First-principles data

Task: estimate the HSE06 result for Ni replacing Pt (next to 6 Y) in Y6Pt13Ga4 intermetallic in Im-3m, cubic (1/26 substitution).
Answer: density of electronic states g(E) within roughly 0.4 eV on either side of the Fermi level 0.297 states/eV per atom

Task: estimate the SOGGA result for ordered HfAs0.5P0.5 in R-3m, rhombohedral.
Answer: density of electronic states g(E) within roughly 0.4 eV on either side of the Fermi level 0.387 states/eV per atom

Q: What does vdW-DF2 give for a neutral N interstitial defect in SrMg11Ni intermetallic in P-1, triclinic (26-atom host supercell)?
A: The density of electronic states g(E) within roughly 0.4 eV on either side of the Fermi level is 0.505 states/eV per atom.

Task: estimate the PBEsol result for the neutral P self-interstitial in ordered In0.2Ga0.8P0.4Sb0.6 in R3m, rhombohedral (30-atom host supercell).
Answer: density of electronic states g(E) within roughly 0.4 eV on either side of the Fermi level 0.144 states/eV per atom

Task: estimate the HSE06 result for RuPtNi2Si8 (ruthenium platinum nickel silicide) in P-1, triclinic.
Answer: density of electronic states g(E) within roughly 0.4 eV on either side of the Fermi level 0.185 states/eV per atom

Q: What does N12-SX give for Sn replacing Al (site 4 of 4) in WMoPtAl9 intermetallic in P312, trigonal (1/27 substitution)?
A: The density of electronic states g(E) within roughly 0.4 eV on either side of the Fermi level is 0.315 states/eV per atom.

Task: estimate the r2SCAN result for Ag replacing Ru (next to 6 Sc and 2 Sn) in Sc2Ru3Sn intermetallic in P-3m1, trigonal (1/18 substitution).
Answer: density of electronic states g(E) within roughly 0.4 eV on either side of the Fermi level 0.608 states/eV per atom

Task: estimate the PBEsol result for a neutral missing Ag atom (next to 6 Ag and 6 Pd) in Pd2Ag5 intermetallic in P-1, triclinic (28-atom host supercell).
Answer: density of electronic states g(E) within roughly 0.4 eV on either side of the Fermi level 0.314 states/eV per atom

Task: estimate the HSEsol result for Hf replacing Sr in SrAgCu2Sb2 (strontium silver copper antimonide) in P-3m1, trigonal (1/4 substitution).
Answer: density of electronic states g(E) within roughly 0.4 eV on either side of the Fermi level 0.225 states/eV per atom

Q: What does r2SCAN give for a neutral Zn-on-Pt antisite in RhPt2Zn intermetallic in Cmmm, orthorhombic (32-atom host supercell)?
A: The density of electronic states g(E) within roughly 0.4 eV on either side of the Fermi level is 0.695 states/eV per atom.

Q: What does HSE06 give for CePdSb in P63/mmc?
A: The density of electronic states g(E) within roughly 0.4 eV on either side of the Fermi level is 0.284 states/eV per atom, the spin polarization P close to the Fermi level is 24.50 % and the highest spin moment of any atom is 1.002 Bohr magnetons.
In the lab, CePdSb (phase not stated) shows an ordered moment of 0.9 μB (for Ce, low temperature).

Q: What does HSE06 give for Zn substituting for Ge in Sr2Pt3Al4Ge in P-4m2 (1 in 4)?
A: The density of electronic states g(E) within roughly 0.4 eV on either side of the Fermi level is 0.405 states/eV per atom.

Task: estimate the PBEsol result for Co replacing Ir in YIrZn intermetallic in Cmcm, orthorhombic (1/12 substitution).
Answer: density of electronic states g(E) within roughly 0.4 eV on either side of the Fermi level 0.517 states/eV per atom

Q: What does HSE06 give for a neutral missing Ba atom (next to 9 Ba, 2 In and 2 Mg) in Ba6Mg2In intermetallic in Fmmm, orthorhombic (27-atom host supercell)?
A: The density of electronic states g(E) within roughly 0.4 eV on either side of the Fermi level is 0.934 states/eV per atom.

Q: What does HSE06 give for NbWMn4 intermetallic in P-3m1, trigonal?
A: The density of electronic states g(E) within roughly 0.4 eV on either side of the Fermi level is 0.865 states/eV per atom.

Task: estimate the r2SCAN result for TaMo5W3 intermetallic in Imm2, orthorhombic.
Answer: density of electronic states g(E) within roughly 0.4 eV on either side of the Fermi level 0.445 states/eV per atom and energy of mixing ΔE_mix (reference states: TaW8 and TaMo8, both in space group I4/mmm) 1.585 meV/atom

Task: estimate the PBEsol result for Cu replacing Fe in Be12Fe intermetallic in I4/mmm, tetragonal (1/4 substitution).
Answer: density of electronic states g(E) within roughly 0.4 eV on either side of the Fermi level 0.173 states/eV per atom

Task: estimate the r2SCAN+SOC result for ordered Sc3AsTe1.5Se0.5 in C2/m, monoclinic.
Answer: density of electronic states g(E) within roughly 0.4 eV on either side of the Fermi level 0.504 states/eV per atom

Task: estimate the LDA result for Sr3ZrFe2O9 (strontium zirconium iron oxide) in P-3m1, trigonal.
Answer: density of electronic states g(E) within roughly 0.4 eV on either side of the Fermi level 0.296 states/eV per atom, spin polarization P close to the Fermi level -18.87 % and highest spin moment of any atom 2.557 Bohr magnetons

Q: What does HSE06 give for Ir substituting for Pt (site 3 of 4) in Pt9InSn2 in P4/mmm (1 in 36)?
A: The density of electronic states g(E) within roughly 0.4 eV on either side of the Fermi level is 0.377 states/eV per atom.

Q: What does PBEsol give for ScAg3Al2 intermetallic in P6_3/mmc, hexagonal?
A: The density of electronic states g(E) within roughly 0.4 eV on either side of the Fermi level is 0.437 states/eV per atom.

Q: What does LDA give for TiPtAg intermetallic in P2/m, monoclinic?
A: The density of electronic states g(E) within roughly 0.4 eV on either side of the Fermi level is 1.159 states/eV per atom, the spin polarization P close to the Fermi level is 8.00 % and the highest spin moment of any atom is 0.372 Bohr magnetons.

Task: estimate the LDA result for Fe2Co3Pt2 in C2/m.
Answer: density of electronic states g(E) within roughly 0.4 eV on either side of the Fermi level 1.258 states/eV per atom, spin polarization P close to the Fermi level -29.77 % and highest spin moment of any atom 2.593 Bohr magnetons

Q: What does r2SCAN+SOC give for Ti5NbAl6 in Immm?
A: The density of electronic states g(E) within roughly 0.4 eV on either side of the Fermi level is 0.727 states/eV per atom.